Calculated properties

Pt2Al3 in P-3m1, neutral V_Pt, 45-atom cell / vdW-DF-cx / density of states within about 0.4 eV of the Fermi energy 0.211 states/eV per atom
zeta′-Au5Sn, Bi_Sn, 1 in 4 / PBE+D3(BJ) (remark: doubtful) / density of states within about 0.4 eV of the Fermi energy 0.278 states/eV per atom
Co3FeNi2P4 in Pm / PBE / density of states within about 0.4 eV of the Fermi energy 0.403 states/eV per atom / spin polarization P close to the Fermi level -20.54 % / maximum local spin moment 0.634 μ_B
Nb6BiSb in Pm-3 / PBEsol / density of states within about 0.4 eV of the Fermi energy 0.696 states/eV per atom / Voigt–Reuss–Hill shear modulus 80.20 GPa / E_Hill 209.6 GPa / frequency of the highest optical mode at Γ in the computed cell 236.6 1/cm / mixing energy relative to Nb3Sb and Nb3Bi in the Pm-3n structure 3.007 meV per atom / Poisson's ratio νH in the Hill approximation 0.306
TiNbAlC in P-3m1 / LAK / density of states within about 0.4 eV of the Fermi energy 0.306 states/eV per atom
Zr3N2 in C2/m / r²SCAN / density of states within about 0.4 eV of the Fermi energy 0.436 states/eV per atom
RhO2 in P42/mnm, neutral B interstitial, 24-atom cell / PBE (remark: doubtful: the average over energy may be far from the value at the Fermi level itself, and can even change the other way) / density of states within about 0.4 eV of the Fermi energy 0.483 states/eV per atom
Mg6GaSb in Pmm2 / PBE / density of states within about 0.4 eV of the Fermi energy 0.423 states/eV per atom